When Al substituting for Ge in GeSi2N4 (space group I-42d) (1 in 4) is calculated with DFT-PBE, the substitution energy is -1.5 eV.
When tantalum substituting for ruthenium in RuVF6Cl2 (space group No. 225) (1 of 4 replaced) is calculated with DFT-PBE (remark: doubtful: the cells may be in different spin or electronic states, so their differences needn't come from the stated change), the substitution energy is -8.3 eV.
When germanium substituting for indium in copper indium sulfide (space group No. 194) (1 of 8 replaced) is calculated with PET-OMat-S (machine-learned potential), the substitution energy is 1.3 eV.
We ran DFT (LDA) on gallium substituting for lead (site 2 of 3) in Pb3ZrTi2O9 (space group No. 99) (1 of 6 replaced) (remark: doubtful: it includes the strain energy of another functional's geometry) and found that its substitution energy is 1.1 eV.
When N substituting for O (site 2 of 3) in RhIr3O8 (space group Cmmm) (1 in 16) is calculated with DFT-PBEsol, the substitution energy is 1.8 eV.
We ran SevenNet-0 (machine-learned potential) on zinc substituting for aluminum (site 2 of 3) in Hf8Al3Ge (space group No. 89) (1 of 6 replaced) and found that its substitution energy is 0.5 eV.
We ran PET-OMat-S (machine-learned potential) on Al substituting for Zn (site 1 of 2) in ZnCdSe2 (space group P3m1) (1 in 8) and found that its substitution energy is 0.2 eV.
We ran DFT-PBEsol on silver substituting for ruthenium in TaRu2Al (space group No. 123) (1 of 16 replaced) and found that its substitution energy is 2.3 eV.
We ran PET-OMat-S+D3(BJ) (machine-learned potential) on aluminum substituting for gallium (site 1 of 2) in In2GaN3 (space group No. 156) (1 of 6 replaced) and found that its substitution energy is -1.6 eV.
We ran PET-OMAD-S (machine-learned potential) on sulfur substituting for selenium in milotaite (PdSbSe) (1 of 8 replaced) and found that its substitution energy is 0.0 eV.
When bismuth substituting for lead in PbMgSeTe (space group No. 160) (1 of 7 replaced) is calculated with DFT-PBEsol, the substitution energy is 1.1 eV.
When boron substituting for nitrogen in Ti4C3N (space group No. 166) (1 of 4 replaced) is calculated with DFT-r2SCAN, the substitution energy is 2.9 eV.
We ran SevenNet-l3i5 (machine-learned potential) on O substituting for N (site 2 of 3) in HfTi4N5 (space group R-3m) (1 in 20) and found that its substitution energy is -1.3 eV.
When gold substituting for zinc in Mg2ZnS3 (space group No. 71) (1 of 5 replaced) is calculated with MACE-MPA-0 (machine-learned potential), the substitution energy is 1.9 eV.
We ran DFT-r2SCAN on Cl substituting for O (6-fold site) in BaTiO3 (space group Cmm2) (under +2.4% of biaxial strain in the (110) plane, 1 in 18) (remark: doubtful: it includes the strain energy of another functional's geometry) and found that its substitution energy is 3.1 eV.
We ran rev-vdW-DF2 on sulfur substituting for nitrogen (site 1 of 2) in boron nitride (space group No. 187) (1 of 18 replaced) and found that its substitution energy is 6.7 eV.